Computed values

We ran MS-B86bl on Pb2CdSnTe4 (Imm2) (remark: doubtful: it includes the strain energy of another functional's geometry) and found that its relative energy vs. the P4mm ordering with 29% heteroatomic pairs is -1.557 meV atom⁻¹.
We ran rev-vdW-DF2 on NaGaSSe (P3m1) and found that its ρ is 3.487 g/cm^3, its mean NN distance is 2.617 Å, its a-axis lattice constant is 3.606 Å and its average nearest-neighbor distance at the 4-coordinate Na site is 2.895 Å.
When Ti2Ni4ZnAl (P-3m1) is calculated with GGA-PBEsol, the elastic stiffness c33 is 272.6 GPa, the elastic stiffness c44 is 37.82 GPa, the Hill-averaged Poisson ratio is 0.356, the v_L (polycrystal) is 5.962 km/s, the S-wave velocity of the polycrystalline material is 2.820 km/s and the θ_D from the mean sound velocity is 403.3 K.
We ran r²SCAN on thortveitite-type Sc2Ge2O7 (C2/m) and found that its a-axis lattice constant is 6.573 Å, its unit-cell parameter b is 8.730 Å, its lattice constant c is 4.932 Å, its ρ is 4.175 g/cm^3, its mean NN distance is 1.809 Å and its lattice parameter β (conventional cell) is 102.6 deg.
We ran SOGGA on RbKNaSb (P63mc) and found that its E_f is -0.37 eV atom⁻¹.
When Cu2HgPbSe2Te2 (C2) (-1% uniaxial strain along [001]) is calculated with HSE06, the calculated bandgap energy is 0.00 eV.
When Hg3PbTe4 (Pm-3m) is calculated with r²SCAN, the mean density of states in a window of roughly ±0.2 eV centred on E_F is 0.506 states/eV per atom.
When inverse perovskite Ti3InN (-1.6% uniaxial strain along [001]) is calculated with SevenNet-l3i5+D3(BJ) (machine-learned potential), the strain energy E_s is 2.268 meV atom⁻¹ and the σ_uniaxial (tensile > 0) is -3.191 GPa.
When Zn3Sb2 (C2/m) (+1.2% biaxial strain in the (010) plane) is calculated with GGA-PBEsol (remark: doubtful: the average over energy may be far from the value at the Fermi level itself, and can even change the other way), the mean density of states in a window of roughly ±0.2 eV centred on E_F is 0.041 states/eV per atom.
We ran GGA-PBEsol on Zr2Ta2C3 (C2/m) and found that its average volume per atom is 13.2 Å^3/atom.
When TiNiSi3 (Cmmm) (on the lattice of ZrNiSi3) is calculated with r²SCAN+rVV10, the mean density of states in a window of roughly ±0.2 eV centred on E_F is 0.290 states/eV per atom.
We ran GLLB-SC on beta-KrF2 (at 1 GPa) (remark: doubtful) and found that its electron band mass is 1.78 m0.
We ran r²SCAN+D3(BJ) on ZnAl2S4 (P-3m1) and found that its E_f is -1.12 eV atom⁻¹.
When GaB4P5 (R3m) is calculated with r²SCAN, the average volume per atom is 13.2 Å^3/atom.
When Nb2CoAl4 (Cm) is calculated with PET-OMat-S (machine-learned potential), the min. optical phonon freq. at Γ (imag. as negative) is 90.79 cm^-1.
We ran LAK on Ti4MoSi3 (Cmmm) (remark: doubtful: it includes the strain energy of another functional's geometry) and found that its E_f is -0.47 eV atom⁻¹.